{"compound": "near-interface interstitial O atom in the Al2SiO5-on-GaN(0001) stack", "system": "0.0 Å into the amorphous Al2SiO5 from interface 2, the N face, (000-1), of GaN against Al2SiO5, bonded to 1 Al + 3 Ga at charge +2, bonded to 1 Ga + 2 Si at charge -2", "method": "HSE", "remark": "one site in one model; a metastable level; this method missed its lab check; includes rebonding", "Franck–Condon (vertical) charge transition level, -1 → -2, above the GaN valence band edge [eV]": 3.80, "Franck-Condon relaxation energy in charge state -2 after the vertical transition from -1 [eV]": 1.52, "Franck–Condon (vertical) charge transition level, -2 → -1, above the GaN valence band edge [eV]": 1.09, "Franck-Condon relaxation energy in charge state -1 after the vertical transition from -2 [eV]": 1.19, "mass-weighted structural difference between the equilibrium geometries in charge states -1 and -2 [amu^½ Å]": 5.8}
{"compound": "V_Ga near the HfO2/(0001)-oriented GaN interface", "system": "0.9-Å depth in GaN relative to interface 1, (0001) (Ga-polar) GaN face adjoining HfO2, bonded to 3 N plus 1 O atoms", "method": "HSE", "remark": "one site in one model; the defect moves or rebonds away from this site; includes a wider rearrangement of the stack; not converged with the cell's size; this method missed its lab check; includes rebonding", "Franck–Condon (vertical) charge transition level, +2 → +1, above the GaN valence band edge [eV]": 3.82, "Franck-Condon relaxation energy in charge state +1 after the vertical transition from +2 [eV]": 1.94, "Franck–Condon (vertical) charge transition level, +1 → +2, above the GaN valence band edge [eV]": 0.67, "Franck-Condon relaxation energy in charge state +2 after the vertical transition from +1 [eV]": 1.20, "mass-weighted structural difference between the equilibrium geometries in charge states +2 and +1 [amu^½ Å]": 28.4}
{"compound": "N vacancy near the heterointerface of Al0.5Ga0.5N grown pseudomorphically on GaN(0001)", "system": "N-polar (000-1) GaN/Al0.5Ga0.5N interface 2, 4.1 Å into the Al0.5Ga0.5N, site with 2 Al and 2 Ga bonds", "method": "HSE", "remark": "one site in one model; one charge is only metastable; this method missed its lab check; includes rebonding", "Franck–Condon (vertical) charge transition level, -1 → 0, above the GaN valence band edge [eV]": 2.56, "Franck-Condon relaxation energy in charge state 0 after the vertical transition from -1 [eV]": 0.81, "mass-weighted structural difference between the equilibrium geometries in charge states 0 and -1 [amu^½ Å]": 4.8}
{"compound": "a Ga vacancy near the interface of pseudomorphic Al0.25Ga0.75N on GaN(0001)", "system": "3.6 Å into the GaN from interface 1, the Ga face, (0001), of GaN against Al0.25Ga0.75N, at a site bonded to 4 N", "method": "HSE", "remark": "one site in one model; a metastable level; a broken-symmetry spin state; this method missed its lab check", "Franck–Condon (vertical) charge transition level, +1 → 0, above the GaN valence band edge [eV]": 1.07, "Franck-Condon relaxation energy in charge state 0 after the vertical transition from +1 [eV]": 0.35, "Franck–Condon (vertical) charge transition level, 0 → +1, above the GaN valence band edge [eV]": 0.29, "Franck-Condon relaxation energy in charge state +1 after the vertical transition from 0 [eV]": 0.43, "mass-weighted structural difference between the equilibrium geometries in charge states +1 and 0 [amu^½ Å]": 1.8}
{"compound": "near-interface interstitial O atom in the SiO2-on-GaN(1-100) stack", "system": "a-SiO2, distance to interface 1 = 0.7 Å, q = +2: bonds to 2 Ga + 1 Si, q = -2: bonds to 1 Ga + 1 Si", "method": "HSE", "remark": "one site in one model; a metastable level; this method missed its lab check", "Franck–Condon (vertical) charge transition level, -1 → -2, above the GaN valence band edge [eV]": 4.20, "Franck-Condon relaxation energy in charge state -2 after the vertical transition from -1 [eV]": 1.14, "Franck–Condon (vertical) charge transition level, -2 → -1, above the GaN valence band edge [eV]": 2.05, "Franck-Condon relaxation energy in charge state -1 after the vertical transition from -2 [eV]": 1.01, "mass-weighted structural difference between the equilibrium geometries in charge states -1 and -2 [amu^½ Å]": 2.7}